{"formula": "bare Al(110)", "case": "recoil ejection of Al from the surface, kick along the outward normal to the Al atom, which has 7 Al-Al bonds to the surface and is outermost, 0.90 nm² cell at 0 K, one trajectory after a recoil of 4.102 eV", "xc": "r2SCAN molecular dynamics", "force pulling the Al atom back toward the surface at 9.73 fs [eV/Å]": 1.12, "force pulling the Al atom back toward the surface at 20.57 fs [eV/Å]": 1.14, "force pulling the Al atom back toward the surface at 30.44 fs [eV/Å]": 1.00, "force pulling the Al atom back toward the surface at 43.45 fs [eV/Å]": 0.96, "force pulling the Al atom back toward the surface at 58.16 fs [eV/Å]": 0.98, "force pulling the Al atom back toward the surface at 72.36 fs [eV/Å]": 0.90}
{"formula": "bare α-Al2O3(0001)", "case": "recoil ejection of Al from the surface, kick 25° from the outward normal at a random open azimuth to the Al atom, which has 3 Al-O bonds to the surface and is outermost, 1.37 nm² cell at 0 K, one trajectory after a recoil of 18.42 eV", "xc": "r2SCAN molecular dynamics", "force pulling the Al atom back toward the surface at 5.58 fs [eV/Å]": 4.34, "force pulling the Al atom back toward the surface at 10.81 fs [eV/Å]": 5.80, "force pulling the Al atom back toward the surface at 16.75 fs [eV/Å]": 6.84, "force pulling the Al atom back toward the surface at 23.59 fs [eV/Å]": 2.99, "force pulling the Al atom back toward the surface at 31.2 fs [eV/Å]": 2.86, "force pulling the Al atom back toward the surface at 41.18 fs [eV/Å]": 2.10}